O vacancy near the interface of SiO2 on Si3N4 (model 2), 0.6 Å deep in a-SiO2 from interface 1, bonded to 2 Si, for E_F at the valence band edge of a-Si3N4 and O2 molecules as the reservoir
functional: HISS
remark: one site in one model; not checked against measurements
ΔH_f (q = +2): 3.66 eV
ΔH_f (q = +1): 4.86 eV
ΔH_f (q = 0): 6.01 eV
ΔH_f (q = -1): 9.99 eV
ΔH_f (q = -2): 15.38 eV

atomic H adsorbed on Ir(211) precovered with 2.2 (MeCp) per nm², supercell area of 1.82 nm²
functional: rev-vdW-DF2
remark: this method missed its lab check on clean surfaces
ΔE_f (vs. H2(g)): -0.57 eV

AlH(N(CH3)2) on RuAl(110) terminated by both Al and Ru
functional: rev-vdW-DF2
remark: this method missed its lab check
E_f (vs. Al(s), CH4(g), NH3(g), H2(g)): -0.74 eV

Ge on Si's site near the interface of SiO2 on Si0.75Ge0.25(110) strained to Si, 0.6 Å into the amorphous SiO2 from interface 1, at a site bonded to 4 O, Fermi level at the VBM of Si0.75Ge0.25, against Ge and Si
functional: r2SCAN
remark: one site in one model; not checked against measurements
ΔH_f (q = 0): 3.10 eV

O_i near the SiO2/GaN interface, both polar faces of GaN, 0.1 Å into the GaN from interface 1, the Ga face, (0001), of GaN against SiO2, bonded to 2 Si at charge 0, bonded to 2 Ga at charge -2, Fermi level at the VBM of GaN, against O2 molecules
functional: HISS
remark: one site in one model; not checked against measurements
ΔH_f (q = -1): 2.61 eV
ΔH_f (q = -2): 5.28 eV

Al(CH3)2 adsorbed at Al/Ni-terminated NiAl(110) with 1.2 nm⁻² of pre-adsorbed iPr-amd, 1.64 nm² cell, iPr-amd: N,N'-diisopropylacetamidinate
functional: RPBE//rev-vdW-DF2
remark: the same calculation in rev-vdW-DF2 missed its lab check on clean surfaces
formation energy w.r.t. Al(s) + CH4(g) + H2(g): 1.26 eV

an O vacancy near the interface of nitrided SiO2 on the polar faces of 4H-SiC, 5.4 Å into the amorphous SiO2 from interface 2, the C face, (000-1), of 4H-SiC against nitrided SiO2, at a site bonded to 2 Si, Fermi level at the VBM of 4H-SiC, against O2 molecules
functional: HISS
remark: one site in one model; the carrier is trapped on other atoms nearby; its rebonding leaves an atom further out short of a bond; not checked against measurements
ΔH_f (q = +1): 4.20 eV

COOH adsorbed on Si-terminated HfSi(210) (axes b < c < a)
functional: RPBE//rev-vdW-DF2
remark: the same calculation in rev-vdW-DF2 missed its lab check
reaction energy to form it from the gases H2O, CH4 and H2: 2.08 eV

atomic H adsorbed on Si-terminated CoSi2(111) precovered with 2.7 (Cp) per nm², supercell area of 1.49 nm²
functional: optB88-vdW//rev-vdW-DF2
remark: the same calculation in rev-vdW-DF2 missed its lab check on clean surfaces; the search may have missed a lower arrangement of the layer
ΔE_f (vs. H2(g)): -0.32 eV

CH3C(CH)CH3 on a tetragonal MoSi2(110) surface terminated by both Mo and Si atoms
functional: rev-vdW-DF2
remark: this method missed its lab check
E_form using CH4 gas and H2 gas as references: 2.57 eV

AlRh (space group Pm-3m, No. 221), neutral aluminum vacancy
functional: PBEsol on r²SCAN geometries
remark: not checked against measurements
defect formation energy with the Al chemical potential set to bulk Al: 2.22 eV

CH3CHCHCH2 adsorbate on Rh(100)
functional: rev-vdW-DF2
remark: this method missed its lab check
E_form using CH4 gas and H2 gas as references: 1.96 eV

Al(N(CH3)2)(Me-amd) adsorbed on Al/Cu-terminated θ-CuAl2(101), Me-amd: N,N'-dimethylacetamidinate
functional: rev-vdW-DF2
remark: this method missed its lab check
E_f (vs. Al(s), CH4(g), NH3(g), H2(g)): 3.31 eV

CHOH adsorbed on Ru(0001) already carrying 5.9 O adatoms per square nanometre, supercell area of 1.02 nm²
functional: r²SCAN+rVV10//rev-vdW-DF2
remark: the same calculation in rev-vdW-DF2 missed its lab check on clean surfaces
reaction energy to form it from the gases CH4, H2O and H2: 1.22 eV

interstitial O defect in the near-interface region of an Al2O3/4H-SiC(0001) stack, 5.0 Å into the 4H-SiC from interface 2, the C face, (000-1), of 4H-SiC against Al2O3, bonded to 1 C + 2 Si at charge +2, bonded to 3 Si at charge -2, Fermi level at the VBM of 4H-SiC, against O2 molecules
functional: r2SCAN
remark: one site in one model; involves a charge that breaks a bond of the interface's own; not checked against measurements
ΔH_f (q = -1): 2.57 eV

Cu_i near the SiO2/Si(001) interface in model 2, 2.7 Å into the Si from interface 1, bonded to 1 O + 6 Si at charge +1, bonded to 1 O + 1 Si at charge -1, Fermi level at the VBM of Si, against fcc Cu
functional: r2SCAN
remark: one site in one model; not checked against measurements
ΔH_f (q = +1): 1.04 eV
ΔH_f (q = 0): 1.95 eV

CH3CH2CH2CH2 adsorbed on the Si-terminated TiSi(210) surface (b < c < a)
functional: r²SCAN+rVV10//rev-vdW-DF2
remark: the same calculation in rev-vdW-DF2 missed its lab check
E_form using CH4 gas and H2 gas as references: 2.39 eV

O interstitial near the amorphous HfO2/monolayer WS2 interface, 0.1 Å into the monolayer WS2 from interface 1, bonded to 1 S at charge 0, bonded to 1 H + 1 Hf at charge -2, Fermi level at the VBM of monolayer WS2, against O2 molecules
functional: r²SCAN+rVV10
remark: one site in one model; its depth differs with its charge; not checked against measurements
ΔH_f (q = -1): 0.75 eV

SiH2CH3 adsorbate on Pt(111)
functional: RPBE//rev-vdW-DF2
remark: the same calculation in rev-vdW-DF2 missed its lab check
reaction energy to form it from the gases CH4, SiH4 and H2: -0.39 eV

AlH adsorbate on Ni2Al3(10-11), Al-terminated
functional: RPBE//rev-vdW-DF2
remark: the same calculation in rev-vdW-DF2 missed its lab check
ΔE_f vs. Al(s) and H2(g): -0.24 eV

P vacancy near the pseudomorphic In0.5Ga0.5P/GaAs(001) interface, 6.3 Å into the In0.5Ga0.5P from interface 1, at a site bonded to 2 Ga + 2 In, Fermi level at the VBM of GaAs, against black P
functional: HSE06
remark: one site in one model; includes a wider rearrangement of the stack; not checked against measurements
ΔH_f (q = -3): 6.45 eV

interstitial F near the interface of Si4O5N2 on Si(001), 0.6 Å into the amorphous Si4O5N2 from interface 2, bonded to 1 Si at charge +1, bonded to 1 Si at charge -1, Fermi level at the VBM of Si, against F2 molecules
functional: HISS
remark: one site in one model; includes a wider rearrangement of the stack; the defect moves or rebonds away from this site; not checked against measurements
ΔH_f (q = -1): -2.21 eV